compound; space group; functional; result
C18H18GeSn; P-1; r2SCAN+rVV10 shifted to the HSE06 gap; "real part of the refractive index at 589 nm with the electric field 45° off the b axis 1.79; 589 nm refractive index along an indicatrix axis inclined at 25° to a 1.86; RI at 589 nm (other vibration direction at 45° to the b-axis) 1.94"
Mg8 O16 V5; No. 1; r2SCAN+U shifted to the HSE06 gap; "589 nm refractive index along an indicatrix axis inclined at 15° to a 1.98; principal index of refraction at λ = 589 nm with vibration direction 53° from c 2.02; principal index of refraction at λ = 589 nm with vibration direction 40° from c 2.75"
Ca3IrO6; R-3; r2SCAN shifted to the HSE06 gap; "n⊥c (λ = 589 nm) 2.56; refractive index n in the crystallographic c direction at λ = 589 nm 2.40"
F6 Pb2 Pd1; No. 64; r2SCAN shifted to the HSE06 gap; "index of refraction for a-polarized light (589 nm) 1.82; b-axis refractive index at 589 nm 1.79; refractive index n in the crystallographic c direction at λ = 589 nm 1.79"